Within AM05, δ-niobium(III) nitride is found to have a N(E) within ~0.2 eV of EF of 0.479 states/eV per atom.

Within PBEsol, Ta2W3 (Fmmm) (+2.4% biaxial strain parallel to (010)) is found to have a N(E) within ~0.2 eV of EF of 0.572 states/eV per atom, an energy difference ΔE with respect to the unstrained lattice of 20.48 meV/atom and a mean in-plane stress σ∥ (positive = tensile) of 8.362 GPa.

ZrTiSi4 (Amm2) (+3% biaxial strain in the (001) plane) was studied in PBEsol, where its N(E) within ~0.2 eV of EF equals 0.283 states/eV per atom, its energy difference ΔE with respect to the unstrained lattice equals 25.45 meV/atom and its mean in-plane stress σ∥ (positive = tensile) equals 8.561 GPa.

Within RPBE, In3GaP4 (Pmmm) is found to have a N(E) within ~0.2 eV of EF of 0.361 states/eV per atom.

Within PBE, LaTi2BiO6 (Cm) is found to have a N(E) within ~0.2 eV of EF of 0.217 states/eV per atom.

Within PBEsol, NbPtSiP (P4/nmm) is found to have a N(E) within ~0.2 eV of EF of 0.391 states/eV per atom.

Within PBE, LaPd2Si (R-3m) is found to have a N(E) within ~0.2 eV of EF of 0.518 states/eV per atom and a mean Fermi velocity ⟨vF⟩ of 5.719 10⁵ m/s.

HfNbSi2 (Cmmm) was studied in PBE, where its N(E) within ~0.2 eV of EF equals 0.541 states/eV per atom.

Within LDA, CSi3 (P3m1) is found to have a N(E) within ~0.2 eV of EF of 0.221 states/eV per atom and a mean Fermi velocity ⟨vF⟩ of 5.576 10⁵ m/s.

MoAl (R-3m) was studied in revPBE, where its N(E) within ~0.2 eV of EF equals 0.650 states/eV per atom and its mean Fermi velocity ⟨vF⟩ equals 5.693 10⁵ m/s.

Within AM05, a 2D sheet of vanadium(IV) selenide (remark: doubtful) is found to have a N(E) within ~0.2 eV of EF of 0.643 states/eV per atom and a highest spin magnetic moment among all atomic sites of 0.416 μ_B.

Cs2AgCoF6 (Fm-3m) was studied in PBEsol (remark: doubtful: the average over energy may be far from the value at the Fermi level itself, and can even change the other way), where its N(E) within ~0.2 eV of EF equals 0.960 states/eV per atom.

Within WC, YCd3 (Fm-3m) is found to have a N(E) within ~0.2 eV of EF of 0.317 states/eV per atom and a mean Fermi velocity ⟨vF⟩ of 8.479 10⁵ m/s.

LuYZrTa (Pmm2) (-2.25% (001) biaxial strain, out-of-plane dimension fixed) was studied in revTPSS, where its N(E) within ~0.2 eV of EF equals 1.053 states/eV per atom and its mean Fermi velocity ⟨vF⟩ equals 2.482 10⁵ m/s.

ordered RuGe0.5Si0.5 (P2_1/m) was studied in PBEsol, where its N(E) within ~0.2 eV of EF equals 0.694 states/eV per atom.

Within PBE+rVV10L, CsCl-type TiRu is found to have a N(E) within ~0.2 eV of EF of 0.256 states/eV per atom and a mean Fermi velocity ⟨vF⟩ of 7.135 10⁵ m/s.

Within LDA, MoReS4 (Pm) (+0.5% uniaxial strain along [100]) is found to have a N(E) within ~0.2 eV of EF of 0.511 states/eV per atom.

Within LAK, Nb4W2C3 (C2/m) is found to have a N(E) within ~0.2 eV of EF of 0.400 states/eV per atom.

SbB3N4 (P-6m2) was studied in LDA, where its N(E) within ~0.2 eV of EF equals 0.278 states/eV per atom.

TiSSe (P-3m1) was studied in SCAN, where its N(E) within ~0.2 eV of EF equals 0.217 states/eV per atom.

Within PBEsol, AuCd (P-6m2) is found to have a N(E) within ~0.2 eV of EF of 0.318 states/eV per atom and an energy per atom referenced to the Pmma structure of 67.05 meV/atom.

Within LAK, ordered Nb0.5Ta0.5C (P4/mmm) is found to have a N(E) within ~0.2 eV of EF of 0.322 states/eV per atom and a mean Fermi velocity ⟨vF⟩ of 9.079 10⁵ m/s.

Within revPBE, rock-salt lutetium monosulfide (Fm-3m) is found to have a N(E) within ~0.2 eV of EF of 0.405 states/eV per atom and a mean Fermi velocity ⟨vF⟩ of 9.647 10⁵ m/s.

Within PBE, tetragonal Nb4N3 (-2.4% biaxial strain parallel to (001)) is found to have a N(E) within ~0.2 eV of EF of 0.369 states/eV per atom.

Within r2SCAN, In2NAs (R3m) (-3% biaxial strain parallel to (0001)) is found to have a N(E) within ~0.2 eV of EF of 0.168 states/eV per atom, an energy difference ΔE with respect to the unstrained lattice of 17.80 meV/atom and a mean in-plane stress σ∥ (positive = tensile) of -4.709 GPa.

RuTiS4 (Cmmm) (external pressure of 7.5 GPa) was studied in PBEsol, where its N(E) within ~0.2 eV of EF equals 0.606 states/eV per atom.

Mg2Cu3Au (R-3m) was studied in r2SCAN+D4, where its N(E) within ~0.2 eV of EF equals 0.405 states/eV per atom.

Within PBEsol, a 2D sheet of ZrSeTe is found to have a N(E) within ~0.2 eV of EF of 0.267 states/eV per atom and an average in-plane Young's modulus Y2D of 46.04 N/m.

Within LDA, ordered Hf0.5Zr0.5 (P-6m2) is found to have a N(E) within ~0.2 eV of EF of 0.953 states/eV per atom and a mean Fermi velocity ⟨vF⟩ of 2.968 10⁵ m/s.

Within r2SCAN, a 2D sheet of Ta3CrSe8 is found to have a N(E) within ~0.2 eV of EF of 0.311 states/eV per atom and a spin polarization near the Fermi level of -35.55 %.

ordered NbS1.5Se0.5 (P3m1) was studied in r2SCAN, where its N(E) within ~0.2 eV of EF equals 0.850 states/eV per atom.

ordered Si2.5Ge0.5C2 (P3m1) was studied in SCAN, where its N(E) within ~0.2 eV of EF equals 0.185 states/eV per atom.